Computed values

With RPBE, we obtain for SiO2 (space group P41212) (α-cristobalite structure, in shear on (011) along [100], other stresses relaxed) (remark: the same calculation in r2SCAN missed its lab check; in r2SCAN an instability sets in before the peak; the crystal gives way abruptly) a theoretical shear strength at the first true-stress peak of 13.8 GPa.

With r²SCAN, we obtain for cubic trimolybdenum silicide (Mo$_{3}$Si) (space group Pm$\bar{3}$n, #223) (Cr3Si-type structure, in shear on (011) along [100], other stresses relaxed) (remark: this method missed its lab check; in r2SCAN an instability sets in before the peak) a theoretical shear strength at the first true-stress peak of 24.2 GPa and a theoretical strength as a fraction of the shear modulus (τ$_{th}$/μ) of 0.203.

With r²SCAN, we obtain for BaF2 (space group Fm-3m) (fluorite-type structure, in shear on (001) along [110], other stresses relaxed) (remark: this method missed its lab check; in r2SCAN an instability sets in before the peak) a theoretical shear strength at the first true-stress peak of 5.08 GPa and a theoretical strength as a fraction of the shear modulus (τ$_{th}$/μ) of 0.193.

With RPBE, we obtain for hexagonal cobalt (Co) (space group P6$_{3}$/mmc, #194) (in shear on (0001) along [2-1-10], other stresses relaxed) (remark: the same calculation in PBEsol missed its lab check; in PBEsol an instability sets in before the peak) a theoretical shear strength at the first true-stress peak of 8.04 GPa.

With r²SCAN, we obtain for NaCl (space group Fm-3m) (in shear on (111) along [11-2], other stresses relaxed) (remark: this method missed its lab check; in r2SCAN an instability sets in before the peak) a theoretical shear strength at the first true-stress peak of 5.21 GPa and a theoretical strength as a fraction of the shear modulus (τ$_{th}$/μ) of 0.267.

Calculations on tetragonal iridium oxide (IrO$_{2}$) (space group P4$_{2}$/mnm, #136) (rutile-type structure, in shear on (110) along [001], other stresses relaxed) with RPBE (remark: the same calculation in r2SCAN missed its lab check; in r2SCAN an instability sets in before the peak) yield a theoretical shear strength at the first true-stress peak of 25.8 GPa.

With RPBE, we obtain for an ordered alloy with Pb substituting for 1 of 16 Ge atoms in germanium (Ge) (space group Fd$\bar{3}$m, #227) (neutral Ge15Pb cell of symmetry F-43m, in shear on (111) along [11-2], other stresses relaxed) (remark: not checked against measurements; earlier instabilities weren't tested) a theoretical shear strength at the first true-stress peak of 3.98 GPa, a shear strain (engineering) at peak stress of 28 % and an ideal shear strength change (τ$_{alloy}$ − τ$_{host}$)/τ$_{host}$ of -19.6 %.

Calculations on hexagonal molybdenum disulphide (MoS$_{2}$) (space group P6$_{3}$/mmc, #194) (2H polytype, in shear on (10-10) along [-12-10], other stresses relaxed) with HSE06 on r2SCAN+rVV10 geometries (remark: the same calculation in r2SCAN+rVV10 missed its lab check; in r2SCAN+rVV10 an instability sets in before the peak) yield an ideal shear strength (estimated at r2SCAN+rVV10's peak strain) of 12.1 GPa.

Calculations on trigonal silicon nitride (Si$_{3}$N$_{4}$) (space group P31c, #159) (α-Si3N4-type structure, in shear on (0001) along [11-20], other stresses relaxed) with PBEsol (remark: the same calculation in r2SCAN missed its lab check; the indices depend on the axes' setting, which may be turned 180° about c from the usual one) yield a theoretical shear strength at the first true-stress peak of 42.7 GPa.

With r²SCAN, we obtain for BeO (space group P63mc) (wurtzite structure, in shear on (10-10) along [-12-10], other stresses relaxed) (remark: this method missed its lab check) a theoretical shear strength at the first true-stress peak of 29.1 GPa and a theoretical strength as a fraction of the shear modulus (τ$_{th}$/μ) of 0.175.

Calculations on BP (space group F-43m) (in shear on (111) along [1-10], other stresses relaxed) with PBEsol (remark: the same calculation in r2SCAN missed its lab check) yield a theoretical shear strength at the first true-stress peak of 26.8 GPa.

With RPBE, we obtain for cubic gallium antimonide (GaSb) (space group F$\bar{4}$3m, #216) (in shear on (110) along [1-10], other stresses relaxed) (remark: the same calculation in r2SCAN missed its lab check) a theoretical shear strength at the first true-stress peak of 3.79 GPa.

With r²SCAN, we obtain for cubic tantalum carbide (TaC) (space group Fm$\bar{3}$m, #225) (in shear on (111) along [11-2], other stresses relaxed) (remark: this method missed its lab check; in r2SCAN an instability sets in before the peak) a theoretical shear strength at the first true-stress peak of 59.3 GPa and a theoretical strength as a fraction of the shear modulus (τ$_{th}$/μ) of 0.221.

Calculations on GaAs (space group F-43m) (in shear on (111) along [1-10], other stresses relaxed) with HSE06 on r2SCAN geometries (remark: the same calculation in r2SCAN missed its lab check; a rough estimate, from a coarse k-mesh) yield an ideal shear strength τ$_{max}$ (estimated at the strain where the r2SCAN stress peaks) of 7.62 GPa.

With r²SCAN, we obtain for hexagonal intermetallic IrAl$_{3}$ (space group P6$_{3}$/mmc, #194) (Na3As-type structure, in shear on (0001) along [-12-10], other stresses relaxed) (remark: this method missed its lab check; in r2SCAN an instability sets in before the peak) a theoretical shear strength at the first true-stress peak of 11.0 GPa and a theoretical strength as a fraction of the shear modulus (τ$_{th}$/μ) of 0.185.

Calculations on Ni2Si (space group Pnma) (Co2Si-type structure, axes b < a < c, in shear on (010) along [100], other stresses relaxed) with PBEsol (remark: the same calculation in r2SCAN missed its lab check) yield a theoretical shear strength at the first true-stress peak of 6.45 GPa.